Zn2Cd2TeSe2S in R3m, rhombohedral, 1:1 superlattice / PBEsol / density 5.410 g/cm³ / mean distance to the nearest neighbour 2.489 Å / lattice constant a 4.174 Å / lattice constant c 41.08 Å / mean distance from Te to its 4 nearest neighbours 2.638 Å / mean distance from S to its 4 nearest neighbours 2.491 Å
lead bromide chloride in P-421m, tetragonal, 2:2 superlattice / PBE / density 4.812 g/cm³ / mean distance to the nearest neighbour 2.966 Å / lattice constant a 6.994 Å / lattice constant c 9.101 Å / mean distance from Br to its 3 nearest neighbours 3.044 Å / mean distance from Cl to its 3 nearest neighbours 2.951 Å
Al2Ga2SiCO2 in P3m1, trigonal, 2:2 superlattice / PBEsol / density 4.019 g/cm³ / mean distance to the nearest neighbour 1.998 Å / lattice constant a 3.172 Å / lattice constant c 25.18 Å / mean distance from C to its 4 nearest neighbours 1.901 Å / mean distance from Si to its 4 nearest neighbours 2.656 Å
InSn in P4/mmm, 1 + 1 superlattice / PBE / density 6.992 g/cm³ / mean distance to the nearest neighbour 3.348 Å / lattice constant a 3.517 Å / lattice constant c 4.483 Å / mean distance from In to its 12 nearest neighbours 3.404 Å / mean distance from Sn to its 12 nearest neighbours 3.404 Å
NbTaAsP in Pmm2, orthorhombic, 4:4 superlattice / PBEsol / density 9.670 g/cm³ / mean distance to the nearest neighbour 2.539 Å / lattice constant a 3.352 Å / lattice constant b 3.395 Å / lattice constant c 22.92 Å / mean distance from Nb to its 6 nearest neighbours 2.563 Å
AlIn2As3 in P3m1, trigonal / PBEsol (remark: doubtful) / density 5.072 g/cm³
Zn4ThLa in Pmmm, orthorhombic, 1:1 superlattice / r2SCAN / density 7.963 g/cm³ / mean distance to the nearest neighbour 2.810 Å / lattice constant a 3.642 Å / lattice constant b 4.569 Å / lattice constant c 7.925 Å / mean distance from Th to its 14 nearest neighbours 3.257 Å
Ba2F2IBr in P4mm, tetragonal, 1:1 superlattice / PBE / density 5.027 g/cm³ / mean distance to the nearest neighbour 2.959 Å / lattice constant a 4.565 Å / mean distance from I to its 18 nearest neighbours 4.034 Å / mean distance from Br to its 18 nearest neighbours 3.928 Å